DFT results

Q: What does r2SCAN+U give for CaAg2CoF6 (space group P21/c)?
A: The VBM offset between the two spin channels is 0.36 eV and the energy separation between the spin-up and spin-down conduction band minima is 0.06 eV.

Task: estimate the r2SCAN result for Al2Si2O7 (space group C2/m).
Answer: mean Bader basin volume V_Bader of Al 3.5 Å3, mean Bader basin volume V_Bader of Si 2.6 Å3 and mean Bader basin volume V_Bader of O 13.6 Å3

Task: estimate the r2SCAN result for HfCuAl (space group Amm2).
Answer: volume per atom 15.8 A^3/atom

Q: What does r2SCAN give for Al2O3 (space group R3m)?
A: The first-neighbor distance r(Al–O) is 1.73 Å.

Q: What does r2SCAN+rVV10 shifted to the HSE06 gap give for FrKSe5 (space group Cm)?
A: The n(589 nm) at 22° from c is 2.72, the n (E ∥ b, λ = 589 nm) is 3.26 and the index of refraction at 52° to the a-axis for a wavelength of 589 nm is 3.48.

Q: What does HSE06 give for Cs2KFeOF5 (space group I4mm)?
A: The calculated smallest direct gap is 3.66 eV.

Task: estimate the r2SCAN result for Hf2SeS2 (space group Immm).
Answer: plasma energy 4.82 eV, Fermi-surface rms average of v_F 6.84 ×10⁵ m/s, ρλ 15.1 ×10⁻¹⁶ Ω m², minimum unscreened plasma frequency 2.77 eV, maximum plasma frequency 6.44 eV and resistivity × MFP along the best axis 9.24 ×10⁻¹⁶ Ω m²

Task: estimate the r2SCAN result for Ba2AuIn7 (space group P-4m2).
Answer: electronic density of states at the Fermi level N(E_F) 0.34 per eV per atom